Computed values

r2SCAN with HSE06 band edges run on InAlP2(110) covered by Cu2As (remark: this method failed its lab check) finished: n-type SBH = 1.24 eV, p-type SBH = 0.99 eV
r2SCAN+rVV10 with HSE06 band edges run on hexagonal YSi2(10-10)/MgB7(010) interface (remark: this method failed a lab check: a barrier's change between two metals on one substrate) finished: n-type SBH = 1.07 eV, p-type SBH = 1.08 eV
r2SCAN+rVV10 with HSE06 band edges run on LaGa2(0001)/GeSe(001) interface (remark: this method failed a lab check: a barrier's change between two metals on one substrate) finished: n-type SBH = 0.68 eV, p-type SBH = 0.65 eV
r2SCAN+rVV10 run on IrO2(101) on rhombohedral GeTe(11-20) finished: closest atomic contact across the interface = 1.82 Å, interface dipole (ID) = 0.90 eV